DFT results

Within r²SCAN+rVV10, CaSnN2 (R-3m) is found to have a ΔH_f of -0.70 eV/atom.
SrMn3O4 (Pm-3m) was studied in r2SCAN, where its maximum on-site magnetic moment equals 4.30 Bohr magnetons, its magnetisation μ_0M equals 0.00 T and its ferromagnetic stabilization energy relative to the lowest competing magnetic order equals -55 meV per magnetic atom.
Within r2SCAN, RbRuO4 (Pnma) (bands: r2scan) is found to have an energy width W of the d bands nearest the Fermi level of 0.44 eV, a maximum hopping amplitude t_max of the frontier d bands of 0.068 eV and a frontier d-level spread of 0.08 eV.
BeHfN2 (P3m1) was studied in r2SCAN, where its clamped-ion permittivity ε_∞ computed with the r2SCAN functional equals 6.92.
Within HSE06, MgZr(BO3)2 (R-3) is found to have a ΔH_f of -2.92 eV/atom.
Within r2SCAN, Nb6Ni16Ge7 (Fm-3m) is found to have a magnetic moment per atom of 0.00 Bohr magnetons per atom.
Within r2SCAN, Pt5Si2 (Immm) is found to have a ΔH_f of -0.68 eV/atom.
Within r²SCAN+U, CoCr2O6 (P42/mnm) is found to have a magnetic moment per atom of 0.33 Bohr magnetons per atom.